First-principles data

Ni5Si (space group P-62m) was studied in DFT-r2SCAN, where its density of states within about 0.4 eV of the Fermi level equals 1.298 states/eV per atom.
Within DFT-r2SCAN, Al2 Ni1 Pd1 (space group P2₁, #4) is found to have a volume of 13.3 Å³/atom.
La4 S5 Se1 Te2 (space group P1, #1) was studied in DFT-r2SCAN, where its density equals 5.570 g/cm³, its mean distance to the nearest neighbour equals 2.788 Å, its lattice constant a equals 4.266 Å, its lattice constant b equals 8.536 Å, its lattice constant c equals 8.600 Å and its mean distance from Se to its nearest neighbour equals 2.311 Å.
Within DFT-r2SCAN, a neutral C interstitial in LaZnAl (space group C2/m) (24-atom cell) is found to have a largest shift of a host atom of 0.155 Å.
A neutral Se vacancy in a sheet of In2S2Se (35-atom cell, from the pure elements) was studied in r2SCAN+SOC (remark: doubtful: it includes the strain energy of another functional's geometry), where its defect formation energy equals 1.91 eV.
Within r2SCAN+rVV10, the (110) surface of Ca3RhSn3 (space group C2/m) (8.4 Å film) (remark: doubtful: it includes the strain energy of another functional's geometry) is found to have a surface energy of 1.00 J/m2.
Ti4Mn4Co4SnGe3 (space group P-43m) was studied in DFT-r2SCAN (remark: doubtful: the gap is so narrow that the bands may be inverted), where its hole mass (harmonic mean over directions) equals 0.415 m_e.
Within DFT-HSE06, the (112̄0) facet of Ag1 As2 Au1 Ca2 (space group P6̄m2, #187) (8.8-Å-thick slab) is found to have a calculated band gap of 1.10 eV.
Within DFT-r2SCAN, Pd2 Si1 (space group Fm3̄m, #225) is found to have a density of states within about 0.2 eV of the Fermi level of 0.558 states/eV per atom and a mean Fermi velocity of 5.852 10⁵ m/s.
The point defect Cd(Ag) in Ag1 Bi1 Ca1 (space group Cmc2₁, #36) (substitution level 1/8) was studied in DFT (LDA) (remark: doubtful: it includes the strain energy of another functional's geometry), where its substitution energy equals 0.63 eV.
Within DFT-HSE06, Cu2 O2 Sc1 Se2 Y1 (space group P4mm, #99) is found to have a calculated band gap of 2.23 eV.
Ga2 Mn1 Rh1 Ru2 (space group C2/m, #12) was studied in SevenNet-l3i5 (machine-learned potential) (remark: not the ground state), where its transverse speed of sound in a polycrystal equals 2.264 km/s and its elastic Debye temperature equals 317.5 K.